First-principles data

| Crystal | Space group | Theory | Remark | E_f [eV atom⁻¹] |
|---|---|---|---|---|
| Sc4SbGaN2 | P-6m2 | PET-OMat-S (machine-learned potential) | - | -1.27 |
| CrHfAs2 | P-3m1 | LDA | - | -0.55 |
| Rb4HIBr2 | P2/m | MACE-MPA-0 (machine-learned potential) | - | -1.37 |
| Ga3Mg5Sr2 | Amm2 | r²SCAN+D3(BJ) | doubtful: it includes the strain energy of another functional's geometry | -0.28 |
| InGaAl3P5 | Imm2 | rMS-RPBEl | doubtful: it includes the strain energy of another functional's geometry | -0.51 |
| In2Sc4N | I4/mmm | AM05 | doubtful: it includes the strain energy of another functional's geometry | -0.89 |
| half-Heusler ScPdBi | F-43m | rSCAN | doubtful: it includes the strain energy of another functional's geometry | -0.92 |
| NaAg3HfSe4 | P-43m | MS1 | - | -0.73 |